First-principles data

Compound & Case & Theory & Calculated band gap [eV] \\
\hline
marcasite-type RuN2 & (0 0 1) surface plane, 6.7 Å thick film & HSE06 & 0.0 \\